{"compound": "Al₆Cu₃Ni", "space_group": "P3m1, #156", "system": "neutral vacancy on the Cu sublattice (V_Cu) (site 3 of 3), pure-element reservoirs, 30-atom supercell", "method": "hybrid DFT (HSE06)", "remark": "doubtful: it includes the strain energy of another functional's geometry", "formation energy E_f [eV]": 0.73}
{"compound": "Sn₃WS₅Se₃", "space_group": "Cm, #8", "system": "neutral W-on-Sn antisite (W_Sn) (next to 5 S and 1 Se), pure-element reservoirs, 24-atom supercell", "method": "r2SCAN+SOC", "remark": "doubtful: it includes the strain energy of another functional's geometry", "formation energy E_f [eV]": -0.57}
{"compound": "Sn₂Pt₂NbSc", "space_group": "Pmn2₁, #31", "system": "neutral Sc interstitial (Scᵢ), pure-element reservoirs, 24-atom supercell", "method": "DFT-LDA", "remark": "doubtful: it includes the strain energy of another functional's geometry", "formation energy E_f [eV]": -0.47}
{"compound": "AuCaBa₂", "space_group": "R3m, #160", "system": "neutral vacancy on the Ba sublattice (V_Ba) (12-fold site), pure-element reservoirs, 28-atom supercell", "method": "MACE-MPA-0 (machine-learned potential)", "formation energy E_f [eV]": 0.66}
{"compound": "ordered Si₃.₅Ge₁.₅C₂", "space_group": "P1, #1", "system": "neutral vacancy on the Si sublattice (V_Si) (site 5 of 7), pure-element reservoirs, 28-atom supercell", "method": "DFT (PBEsol)", "formation energy E_f [eV]": 0.75}
{"compound": "MgSc2Pd3", "space_group": "P4/mmm", "system": "neutral Pd vacancy (next to 4 Mg, 6 Pd and 4 Sc), 24-atom cell, from the pure elements", "method": "DFT (PBEsol)", "formation energy E_f [eV]": 1.98}
{"compound": "LiScC2O6", "space_group": "R-3", "system": "neutral C vacancy, 30-atom cell, from the pure elements", "method": "hybrid DFT (HSE06)", "formation energy E_f [eV]": 7.87}
{"compound": "ordered Mg₀.₁₂₅Zn₀.₈₇₅S", "space_group": "P3m1, #156", "system": "neutral Mg-on-Zn antisite (Mg_Zn) (site 1 of 3), pure-element reservoirs, 32-atom supercell", "method": "BLYP", "remark": "doubtful: it includes the strain energy of another functional's geometry", "formation energy E_f [eV]": -1.31}
{"compound": "Ga₃NAs₂", "space_group": "C222₁, #20", "system": "neutral vacancy on the Ga sublattice (V_Ga) (next to 1 N), pure-element reservoirs, 24-atom supercell", "method": "DFT (PBEsol)", "remark": "doubtful: it relaxed to a cell whose proportions differ from the given one's by over 8%", "formation energy E_f [eV]": 2.41}
{"compound": "Cu₂Sc₅", "space_group": "C2/c, #15", "system": "neutral interstitial He (Heᵢ), scandium-rich, 28 atoms/cell", "method": "DFT (PBEsol)", "formation energy E_f [eV]": 1.58}
{"compound": "Ga₅InN₅As", "space_group": "Cm, #8", "system": "neutral vacancy on the N sublattice (V_N) (site 1 of 5), pure-element reservoirs, 36-atom supercell", "method": "hybrid DFT (HSE06)", "remark": "doubtful: it includes the strain energy of another functional's geometry", "formation energy E_f [eV]": 1.84}
{"compound": "CaSn2Bi2", "space_group": "Cmcm", "system": "neutral Bi vacancy (next to 4 Bi, 4 Ca and 4 Sn), 30-atom cell, from the pure elements", "method": "hybrid DFT (HSE06)", "remark": "doubtful: it includes the strain energy of another functional's geometry", "formation energy E_f [eV]": 0.91}
{"compound": "In₆SSe₈", "space_group": "Cm, #8", "system": "neutral vacancy on the In sublattice (V_In) (site 2 of 6), pure-element reservoirs, 45-atom supercell", "method": "DFT (r2SCAN)", "remark": "doubtful: it includes the strain energy of another functional's geometry", "formation energy E_f [eV]": 3.76}
{"compound": "Pb2Cd6Se5Te3", "space_group": "P1", "system": "neutral Se vacancy (site 2 of 5), 32-atom cell, from the pure elements", "method": "r2SCAN+SOC", "remark": "doubtful: it includes the strain energy of another functional's geometry", "formation energy E_f [eV]": 2.72}
{"compound": "VNi2Si3", "space_group": "P-4m2", "system": "neutral Si-on-V antisite, 24-atom cell, from the pure elements", "method": "DFT (PBEsol)", "formation energy E_f [eV]": -0.13}
{"compound": "Cu₄ZrMg", "space_group": "F4̄3m, #216", "system": "neutral Mg-on-Zr antisite (Mg_Zr), pure-element reservoirs, 24-atom supercell", "method": "GAM", "formation energy E_f [eV]": 0.23}
{"compound": "OsSr₂H₆", "space_group": "Fm3̄m, #225", "system": "neutral Os interstitial (Osᵢ), pure-element reservoirs, 72-atom supercell", "method": "DFT (r2SCAN)", "formation energy E_f [eV]": 4.39}
{"compound": "Cu₃Ta₄", "space_group": "P6/mmm, #191", "system": "neutral Cu-on-Ta antisite (Cu_Ta) (14-fold site), copper-rich, 28 atoms/cell", "method": "DFT (PBEsol)", "formation energy E_f [eV]": 0.89}
{"compound": "CuIn2", "space_group": "I41/acd", "system": "neutral Cu vacancy, 24-atom cell, In-rich", "method": "DFT (PBEsol)", "formation energy E_f [eV]": 0.29}
{"compound": "In4Al3Sb7", "space_group": "Cm", "system": "neutral O interstitial, 42-atom cell, from the pure elements", "method": "DFT (r2SCAN)", "formation energy E_f [eV]": -2.13}
{"compound": "ordered Mg₀.₅Zn₁.₅SiO₄", "space_group": "C2, #5", "system": "neutral vacancy on the O sublattice (V_O) (site 1 of 4), pure-element reservoirs, 28-atom supercell", "method": "DFT (r2SCAN)", "formation energy E_f [eV]": 5.84}
{"compound": "AgFr₂SbCl₆", "space_group": "Fm3̄m, #225", "system": "neutral interstitial O (Oᵢ), pure-element reservoirs, 30-atom supercell", "method": "TM", "remark": "doubtful: it includes the strain energy of another functional's geometry", "formation energy E_f [eV]": 2.29}
{"compound": "HfNi9Si2", "space_group": "P4/mmm", "system": "neutral Si vacancy, 48-atom cell, from the pure elements", "method": "DFT (PBEsol)", "formation energy E_f [eV]": 3.83}
{"compound": "ordered TiSi₀.₇₅Ge₀.₂₅", "space_group": "P2/m, #10", "system": "neutral vacancy on the Ge sublattice (V_Ge), pure-element reservoirs, 32-atom supercell", "method": "optB88-vdW", "remark": "doubtful: it includes the strain energy of another functional's geometry", "formation energy E_f [eV]": 1.73}